| Compound | Symmetry | System | Method | Remark | Result |
|---|---|---|---|---|---|
| CuInSeS | Pmm2 | superlattice with a 1 + 1 repeat | BEEF-vdW | - | bulk modulus 54 GPa |
| AgAuAl2 | Pm | 3 + 3 superlattice | r2SCAN-L | doubtful: it includes the strain energy of another functional's geometry | heat of formation -0.15 eV/atom |
| WFeCo4 | F-43m | - | PET-OMat-S (machine-learned potential) | - | heat of formation 0.08 eV/atom |
| CdHgTe2 | P3m1 | 1 + 1 superlattice | r2SCAN meta-GGA | doubtful | calculated band gap 0.18 eV |
| Sr$_2$MnZnO$_2$Se$_2$ | P3m1 | - | HSE06 hybrid DFT | - | maximum site-projected spin moment 4.446 μB; median energy of optical transitions 7.530 eV |
| Bi$_2$VSbO$_8$ | I$\bar{4}$ | superlattice with a 1 + 1 repeat | TM | - | heat of formation -1.74 eV/atom |
| L12 TiPd$_3$ | - | - | DFT (PBEsol) | - | mean density of states in a window of roughly ±0.4 eV centred on E$_F$ 0.865 states/eV per atom |
| Al2SeSBr2 | Pm | - | GW (G₀W₀@HSE06) | - | onset energy of strong light absorption (abs. coeff. 10/μm) 6.364 eV; optical reflectance for 589 nm light 10.78 %; optical constant n at 589 nm 1.978; k at 589 nm 0.000; optical constant n at 193 nm 2.711; k at 193 nm 0.171 |